Calculated properties

GW (G₀W₀@PBE) predicts that Ga2Al2P3As in Amm2, #38 has a theoretical bandgap energy of 1.99 eV.

r2SCAN predicts that an Al3Ag2Ni(110) slab in P4/mmm, #123 (6.3 Å film) has a N(E) within ~0.2 eV of EF of 0.311 states/eV per atom.

AM05 predicts that a ZnSrNF(100) slab in P4/nmm, #129 (5.5 Å film) has an IP of 3.19 eV.

r2SCAN predicts that GaIn2Al3N6 in P1, #1 has a mean electronic dielectric constant ε∞ of 5.364 and an orientationally averaged refractive index in the long-wavelength limit of 2.316.

PBE predicts that the (0001) surface of SnGe in R-3m (7.2 Å film, hydrogen-capped) has a CBM depth below vacuum of 4.62 eV.

LAK predicts that Te3Se in Im-3m, #229 has a N(E) within ~0.4 eV of EF of 0.558 states/eV per atom.

PBE gives a TlCu2Te2(101) slab in I4/mmm, #139 (3.9 Å film) a N(E) within ~0.2 eV of EF of 0.288 states/eV per atom.

PET-OMat-S (machine-learned potential) gives Sc2GaBAl4N8 in I-4m2, #119 a volume per atom of 11.1 Å³ per atom.